{"formula": "RuRh4", "sg": "R-3m", "case": "(01-12) surface", "xc": "DFT (r2SCAN)", "surface energy [J/m²]": 2.57}
{"formula": "cubic double perovskite strontium aluminum niobate", "xc": "DFT (r2SCAN)", "electronic permittivity by r2SCAN": 4.24}
{"formula": "Zn3Al2Se6", "sg": "R3", "xc": "hybrid DFT (HSE06)", "volume [Å³ per atom]": 24.3}
{"formula": "HgCd₄Te₅", "sg": "R3m, no. 160", "xc": "hybrid DFT (HSE06)", "energy of formation [eV per atom]": -0.53}
{"formula": "NaNdBr₄ (101) surface", "sg": "P-1, no. 2", "xc": "DFT (r2SCAN)", "surface energy [J/m²]": 0.21}
{"formula": "V₄MoMn", "sg": "P4/mmm, no. 123", "xc": "r2SCAN+DMFT at 600 K with a fixed double counting, paramagnetic, with an assumed rate for phonons", "remark": "with mostly assumed scattering", "resistivity at 600 K by DMFT [μΩ cm]": 19.7, "paramagnet's Seebeck coefficient at 600 K by DMFT [μV/K]": -20}
{"formula": "HgZn₂S₃", "sg": "Cc, no. 9", "xc": "r2SCAN+rVV10", "volume [Å³ per atom]": 21.2}
{"formula": "half-Heusler MgNiSb", "sg": "F-43m, no. 216", "xc": "r2SCAN+rVV10", "bulk modulus [GPa]": 96}
{"formula": "In4Te3S", "sg": "P63mc", "xc": "TASK", "calculated excess of the least direct gap over the band gap in TASK [eV]": 0.00}
{"formula": "Cu₂ZnSiSeS₃", "sg": "P1, no. 1", "xc": "hybrid DFT (HSE06)", "calculated least direct gap [eV]": 2.68, "calculated band gap with spin-orbit coupling [eV]": 2.67}
{"formula": "AgCdSeF", "sg": "Pmma", "case": "(011) surface", "xc": "DFT (r2SCAN)", "remark": "perhaps lowered by a distortion", "surface energy [J/m²]": 0.12}
{"formula": "SrIn2O4", "sg": "Pnma", "case": "(001) surface", "xc": "DFT (r2SCAN)", "surface energy [J/m²]": 1.22}
{"formula": "zinc germanate", "sg": "Imma, no. 74", "xc": "r2SCAN+U", "lattice thermal conductivity along a at 300 K by the Boltzmann equation in r2SCAN+U [W/(m K)]": 13.69, "lattice thermal conductivity along b at 300 K by the Boltzmann equation in r2SCAN+U [W/(m K)]": 11.36, "lattice thermal conductivity along c at 300 K by the Boltzmann equation in r2SCAN+U [W/(m K)]": 11.30, "lattice thermal conductivity in its best direction at 300 K by the Boltzmann equation in r2SCAN+U [W/(m K)]": 13.69, "free path beyond which half of the heat is carried at 300 K by the Boltzmann equation in r2SCAN+U [nm]": 79.9, "mean lattice thermal conductivity with one isotope of each element at 300 K by the Boltzmann equation in r2SCAN+U [W/(m K)]": 12.38}
{"formula": "Y₂Ni₂Sn (011) surface", "sg": "Immm, no. 71", "case": "spin polarisation off", "xc": "r2SCAN+rVV10", "work function [eV]": 3.06}
{"formula": "Y4HgTe3", "sg": "Cmmm", "xc": "r2SCAN+rVV10, for the best-conducting or the mean polarisation", "remark": "above a zero of ε1 at 1.18 eV that is too damped to count", "energy of the lowest plasmon for the best-conducting or the mean polarisation [eV]": 15.19}
{"formula": "Bi₂TiO₅", "sg": "Cmc2₁, no. 36", "xc": "r2SCAN+rVV10", "calculated band gap [eV]": 3.15}
{"formula": "YCu₂Sb₂ (170) surface", "sg": "Cmcm, no. 63", "xc": "r2SCAN+rVV10", "surface energy [J/m²]": 1.02}
{"formula": "HoFe2Si2", "sg": "I4/mmm", "xc": "DFT (r2SCAN)", "remark": "4f moments left out", "largest atomic moment [μB]": 2.58, "magnetisation [T]": 0.76, "size of the spin polarisation at Fermi level [%]": 10, "lead of parallel spins over the best other order [meV per magnetic atom]": 39}
{"formula": "Ca₂Ge₃O₈", "sg": "C2/m, no. 12", "xc": "hybrid DFT (HSE06)", "calculated least direct gap [eV]": 5.35, "calculated band gap with spin-orbit coupling [eV]": 5.03}
{"formula": "CuGePS", "sg": "R3m, no. 160", "xc": "DFT (r2SCAN)", "volume [Å³ per atom]": 18.7}
{"formula": "KCaBiCl₆ (10-13) surface", "sg": "P-31c, no. 163", "xc": "DFT (r2SCAN)", "surface energy [J/m²]": 0.21}
{"formula": "Sc₂BiSe", "sg": "R-3m, no. 166", "xc": "r2SCAN+rVV10", "plasma frequency along a [eV]": 4.04, "plasma frequency along b [eV]": 4.04, "plasma frequency along c [eV]": 2.92, "highest plasma frequency of any direction [eV]": 4.04}
{"formula": "Cu3Au-type ScPt₃", "xc": "r2SCAN, from the Fermi surface", "mean plasma frequency [eV]": 4.93}
{"formula": "alpha-aluminium fluoride", "sg": "R-3c, no. 167", "xc": "hybrid DFT (HSE06)", "lattice thermal conductivity in its best direction at 300 K by the Boltzmann equation in HSE06 [W/(m K)]": 19.79}
{"formula": "MgSb₂Te₄", "sg": "R-3m, no. 166", "xc": "DFT (r2SCAN)", "net moment [μB per atom]": 0.00}
{"formula": "Ba₃NbAs₃O", "sg": "Pnma, no. 62", "xc": "derived from AMSET without the carriers' screening of phonons (r2SCAN's bands fitted to HSE06's, with spin-orbit coupling), and from the phonons' Boltzmann equation (r2SCAN+rVV10)", "peak figure of merit with holes at 600 K for the lattice scaled from 300 K": 0.128}
{"formula": "Sc₅MgGa₃", "sg": "P6₃/mcm, no. 193", "xc": "DFT (r2SCAN)", "volume [Å³ per atom]": 20.0}
{"formula": "La₄Al₂O₉", "sg": "P2₁/c, no. 14", "xc": "DFT (r2SCAN)", "free path beyond which half of the heat is carried at 300 K by the Boltzmann equation in r2SCAN [nm]": 35.4, "share of the heat-carrying phonons' scattering that is by four-phonon collisions at 300 K by the Boltzmann equation in r2SCAN [%]": 10.0}
{"formula": "Gd3CuO6", "sg": "P-1", "xc": "r2SCAN+U, at 300 K with vibrations", "volume at 300 K with vibrations by r2SCAN+U [Å³ per atom]": 13.51}
{"formula": "ScRu₃Al₂", "sg": "Cmmm, no. 65", "xc": "DFT (PBEsol)", "volume [Å³ per atom]": 14.1}
{"formula": "Cu₂Ga₂TeS₃", "sg": "C2, no. 5", "xc": "DFT (r2SCAN)", "lattice thermal conductivity in its best direction at 300 K by the Boltzmann equation in r2SCAN [W/(m K)]": 8.62}
{"formula": "pyrite-type stannic oxide", "sg": "Pa-3, no. 205", "case": "wavelength: 248, thickness: 2000, diameter: 50, bias: 3, gap: HSE06, bands: semilocal, shift: 1.9", "xc": "HSE06, with r2SCAN's spin-orbit correction and a shift set by hand", "remark": "with an input set by hand", "calculated band gap in the photodiode [eV]": 4.56}